With hybrid DFT (HSE06), we obtain for the Mn-vacancy pair ($\mathrm{Mn_{Ga}}$–$\mathrm{Vac_{N}}$) in GaN (charge +3, spin 2, about Cs symmetry, nucleus: Ga with 4 N at 1.94 to 1.97 Å, 3.34 Å from the atom with the most spin) (remark: the isotropic part lacks core polarization) a smallest-magnitude principal value of the ⁶⁹Ga hyperfine tensor of 18.0 MHz, an intermediate-magnitude principal value of the ⁶⁹Ga hyperfine tensor of 18.2 MHz and a principal value of A(⁶⁹Ga) with the greatest magnitude of 21.2 MHz.